Simulation summary

P6<sub>3</sub>/mmc GaSe(0001) with a Fm-3m LaH<sub>2</sub>(110) overlayer by r²SCAN+rVV10 (remark: this method failed a lab check: work of separation) -> work of separation 0.618 J/m²
I-42d CuGaSe<sub>2</sub>(110) with a Pnma CaZrO<sub>3</sub>(100) overlayer by r²SCAN+rVV10 -> work of separation 1.11 J/m², shortest distance across 1.86 Å, interface dipole -1.15 eV
tetragonal CuIn<sub>3</sub>P<sub>2</sub>S<sub>2</sub> in P-4m2, #115 by r2SCAN -> shear modulus 30 GPa, Young's modulus 79 GPa
BiOCl on PtSTe by r²SCAN+rVV10 -> binding energy 12.4 meV/Å², spacing 3.59 Å, interface dipole -0.0227 eV
R-3m KPrTe<sub>2</sub>(0001) with an I4<sub>1</sub>/amd Sn(110) overlayer by r²SCAN+rVV10 (remark: this method failed a lab check: work of separation) -> work of separation 0.284 J/m²
Pm-3m KZnF<sub>3</sub>(100) with a P6/mmm HfB<sub>2</sub>(11-20) overlayer, coincidence cell 2 by r²SCAN+rVV10 (remark: this method failed a lab check: work of separation) -> work of separation 1.91 J/m²
P-3m1 CaMg2N2(10-11) on Fm-3m CaO(100) by r²SCAN+rVV10 with HSE06 band edges -> valence offset (film less substrate) 2.32 eV, conduction offset (film less substrate) 0.311 eV
P-42<sub>1</sub>m BaSe<sub>3</sub>(100) with a P3<sub>1</sub>21 Te(10-10) overlayer by r²SCAN+rVV10 -> work of separation 0.262 J/m², shortest distance across 2.94 Å, interface dipole -0.0681 eV
CaNi2P2 in I4/mmm by r2SCAN -> bulk modulus 125 GPa
2D heterostructure Sb<sub>2</sub>Te<sub>2</sub>Se/SnS<sub>2</sub> by r²SCAN+rVV10 with HSE06 band edges -> electron barrier from the lower sheet into the upper 0.334 eV
P4<sub>2</sub>/mnm SnO<sub>2</sub>(100) with a Pnma SrSnO<sub>3</sub>(001) overlayer by r²SCAN+rVV10 -> work of separation 2.32 J/m², shortest distance across 2.00 Å, interface dipole -1.69 eV
Fm-3m Pb(111) with a Pmmn Cu<sub>3</sub>Ge(100) overlayer by r²SCAN+rVV10 -> work of separation 1.40 J/m², shortest distance across 2.67 Å, contact potential 1.25 eV
I4/mmm KAgO(110) on P42/mnm MgF2(101) by r²SCAN+rVV10 -> work of separation 0.650 J/m², shortest distance across 2.16 Å, interface dipole -2.88 eV
F-43m BP(110)/P2<sub>1</sub>3 RuSi(100) heterointerface, coincidence cell 2 by r²SCAN+rVV10 with HSE06 band edges -> valence offset (film less substrate) -0.386 eV, conduction offset (film less substrate) 0.868 eV
P6<sub>1</sub> In<sub>2</sub>Se<sub>3</sub>(10-10) with a Fm-3m Au(110) overlayer by r²SCAN+rVV10 (remark: this method failed a lab check: work of separation) -> work of separation 1.12 J/m²
Fd-3m Si(100) with an I4/mmm K<sub>2</sub>HgO<sub>2</sub>(001) overlayer by r²SCAN+rVV10 -> shortest distance across 1.58 Å, interface dipole -1.76 eV